Simulation summary

crystal & space group & case & theory & remark & result \\
\hline
AuInTe2 & #60 & neutral missing gold atom, periodic cell with 32 atoms & r²SCAN+D3(BJ) & - & average outward relaxation of the first-neighbor shell around the defect 0.037 Å; max. displacement of host atoms 0.201 Å \\
Mn4Co8GaSi3 & R-3m & neutral Co vacancy (site 3 of 4), 48-atom cell & DFT (PBEsol) & - & average outward relaxation of the first-neighbor shell around the defect -0.038 Å; max. displacement of host atoms 0.126 Å \\
In2Ga4N5As & P3 & neutral N vacancy (next to 3 Ga and 1 In), 36-atom cell & DFT (r2SCAN) & - & average outward relaxation of the first-neighbor shell around the defect -0.043 Å; max. displacement of host atoms 0.220 Å \\
Cs2CaMnF6 & #225 & neutral missing cesium atom, periodic cell with 30 atoms & DFT (r2SCAN) & - & average outward relaxation of the first-neighbor shell around the defect 0.042 Å; max. displacement of host atoms 0.160 Å \\
Ba2Pt6GaGe & #166 & neutral antisite gallium on the platinum sublattice, periodic cell with 30 atoms & DFT (r2SCAN) & - & average outward relaxation of the first-neighbor shell around the defect -0.021 Å; max. displacement of host atoms 0.234 Å \\
NiCuAl3 & #156 & neutral antisite copper on the nickel sublattice, periodic cell with 30 atoms & DFT (r2SCAN) & - & average outward relaxation of the first-neighbor shell around the defect 0.026 Å; max. displacement of host atoms 0.068 Å \\
CsRbSb2S4 & #5 & neutral missing rubidium atom, periodic cell with 32 atoms & DFT (r2SCAN) & - & average outward relaxation of the first-neighbor shell around the defect 0.263 Å; max. displacement of host atoms 0.378 Å \\
K2ZrTaO6 & #225 & neutral missing potassium atom, periodic cell with 30 atoms & DFT (r2SCAN) & - & average outward relaxation of the first-neighbor shell around the defect 0.032 Å; max. displacement of host atoms 0.049 Å \\
InGa2AlAs4 & C2/m & neutral In vacancy, 32-atom cell & DFT (PBEsol) & doubtful: the result may have an error that comes from the set-up or the analysis & average outward relaxation of the first-neighbor shell around the defect -0.118 Å \\
ScPd5S & #123 & neutral antisite scandium on the palladium sublattice (12-fold site), periodic cell with 28 atoms & DFT (r2SCAN) & - & average outward relaxation of the first-neighbor shell around the defect 0.021 Å; max. displacement of host atoms 0.183 Å \\
Ti5Al2CN2 & R-3m & neutral C vacancy, 40-atom cell & DFT (r2SCAN) & - & average outward relaxation of the first-neighbor shell around the defect 0.065 Å; max. displacement of host atoms 0.065 Å \\
In3Ga5P2As6 & P1 & neutral P vacancy (site 2 of 2), 32-atom cell & DFT (r2SCAN) & - & average outward relaxation of the first-neighbor shell around the defect -0.128 Å; max. displacement of host atoms 0.911 Å \\
Ga3Al5PAs7 & Pm & neutral Al vacancy (site 2 of 5), 32-atom cell & DFT (r2SCAN) & - & average outward relaxation of the first-neighbor shell around the defect -0.062 Å; max. displacement of host atoms 0.202 Å \\
Cu2Ti3O8 & C2/m & neutral Ti vacancy (site 2 of 2), 26-atom cell & DFT (r2SCAN) & not the ground state & average outward relaxation of the first-neighbor shell around the defect 0.152 Å; max. displacement of host atoms 0.292 Å \\
ZrGe2Si3N8 & Imm2 & neutral N vacancy (next to 1 Ge, 2 Si and 1 Zr), 28-atom cell & DFT (r2SCAN) & - & average outward relaxation of the first-neighbor shell around the defect -0.099 Å; max. displacement of host atoms 0.434 Å \\
Rb2SrCdAs2 & P-4m2 & neutral Sr-on-Rb antisite, 24-atom cell & DFT (r2SCAN) & - & average outward relaxation of the first-neighbor shell around the defect -0.060 Å; max. displacement of host atoms 0.244 Å \\
TiMo2Pt & #131 & neutral missing molybdenum atom, periodic cell with 32 atoms & DFT (r2SCAN) & - & average outward relaxation of the first-neighbor shell around the defect -0.043 Å; max. displacement of host atoms 0.143 Å \\
RhPdCuAl & #216 & neutral antisite copper on the rhodium sublattice, periodic cell with 32 atoms & DFT (r2SCAN) & - & average outward relaxation of the first-neighbor shell around the defect 0.001 Å; max. displacement of host atoms 0.050 Å \\
Ta6PtSn & Pm-3 & neutral Pt-on-Sn antisite, 32-atom cell & DFT (r2SCAN) & - & average outward relaxation of the first-neighbor shell around the defect -0.022 Å; max. displacement of host atoms 0.031 Å \\
ScFe5Ga7 & Cm & neutral Fe vacancy (next to 3 Fe and 7 Ga), 26-atom cell & DFT (r2SCAN) & - & average outward relaxation of the first-neighbor shell around the defect -0.038 Å; max. displacement of host atoms 0.139 Å \\
InGa2AlSb4 & P-42m & neutral In vacancy, 32-atom cell & DFT (r2SCAN) & - & average outward relaxation of the first-neighbor shell around the defect -0.342 Å; max. displacement of host atoms 0.363 Å \\
MgNi2IrO6 & #146 & neutral missing nickel atom (site 2 of 2), periodic cell with 40 atoms & DFT (r2SCAN) & doubtful & average outward relaxation of the first-neighbor shell around the defect 0.156 Å; max. displacement of host atoms 0.165 Å \\
BaTi2AlO6 & #8 & neutral missing titanium atom (5-fold site), periodic cell with 30 atoms & DFT (r2SCAN) & - & average outward relaxation of the first-neighbor shell around the defect 0.288 Å; max. displacement of host atoms 0.551 Å \\
LaScNi10 & Pmmm & neutral Ni vacancy (site 2 of 5), 24-atom cell & DFT (r2SCAN) & - & average outward relaxation of the first-neighbor shell around the defect 0.027 Å; max. displacement of host atoms 0.049 Å \\